- In2Ga3BAl2P8 (space group Pm): PBEsol0 (remark: doubtful: it includes the strain energy of another functional's geometry) enthalpy of mixing ΔH_mix from the Amm2 end members InGa2AlP4 and InB2AlP4 22.62 meV/atom